Calculated properties

Q: What does DD-PBE0 on HSE06 geometries give for the complex formed by a Zr-on-Hf substitution and a Ti-on-Hf substitution in baddeleyite-type hafnium(IV) oxide (charge -2, spin 1, about C1 symmetry, nucleus: Ti with 7 O at 2.14 to 2.34 Å, part of the defect and with the most spin)?
A: The net spin on the atom (in its Voronoi cell) is 1.595 electrons.

Q: What does DD-PBE0 on HSE06 geometries give for Co at an interstitial site in diamond cubic elemental silicon [No. 227] (charge 0, spin 1/2, about D3d symmetry, nucleus: Si with 1 Co at 2.33 Å and 4 Si at 2.33 to 2.43 Å, 2.33 Å from the atom with the most spin, mean of 6 alike) (remark: not HSE06's ground state)?
A: The net spin on the atom (in its Voronoi cell) is -0.014 electrons.

Q: What does PBEsol on HSE06 geometries give for Si on C's site next to interstitial O in 4H-SiC [P63mc] (4H polytype, charge +1, spin 1/2, on the quasi-cubic site of C, about C1 symmetry, nucleus: Si with 1 O at 1.65 Å and 3 C at 1.85 to 1.86 Å, 2.79 Å from the atom with the most spin) (remark: this charge is never the stable one)?
A: The net spin on the atom (in its Voronoi cell) is 0.024 electrons.

Task: estimate the PBEsol on HSE06 geometries result for the complex formed by a F-on-O substitution and a F-on-O substitution in hafnium zirconate [No. 7] (polar orthorhombic phase, Hf and Zr in alternate (001) planes, charge +1, spin 1/2, on the O site with 1 Hf and 2 Zr at a mean 2.11 Å and the O site with 2 Hf and 1 Zr at a mean 2.11 Å, about C1 symmetry, nucleus: Zr with 7 O at 2.06 to 2.26 Å, 3.42 Å from the atom with the most spin) (remark: this charge is never the stable one).
Answer: net spin on the atom (in its Voronoi cell) 0.035 electrons